First-principles data

crystal & space group & case & functional & result \\
\hline
Mn$_2$ZnGa(110) surface & Fm$\bar{3}$m & 6.2 Å film & r²SCAN+rVV10 & average DOS within approximately ±0.2 eV of the Fermi level 0.600 states/eV per atom; spin polarization ratio near the Fermi energy -48.68 %; largest local magnetic moment (spin contribution) 4.115 Bohr magnetons \\
GdPdSb(10$\bar{1}$0) surface & P6$_3$mc & 15.8 Å film & MACE-MPA-0 (machine-learned potential) & specific surface energy 1.13 J/m2 \\
CoPTe & P2$_1$/c & - & PET-OMat-S (machine-learned potential) & cell volume per atom 17.2 Å³/atom \\
CaPdCuGa$_2$(100) surface & I$\bar{4}$m2 & 8.5 Å film & DFT-LDA & electron work function 3.98 eV \\
KLiZnTe$_2$(100) surface & C2/m & 6.0 Å film & optB86b-vdW & ionization potential (IP) 3.91 eV \\
SmAgPb & P6$_3$mc & - & HISS & spin polarization ratio near the Fermi energy 68.95 %; largest local magnetic moment (spin contribution) 5.157 Bohr magnetons \\
Cd5S2Se3 & I-4m2 & (100) surface, 4.2 Å film & r2SCAN meta-GGA & electron affinity χ 3.71 eV \\
CoPdNi$_3$(010) surface & Cm & 7.6 Å film & HISS & electron work function 4.14 eV \\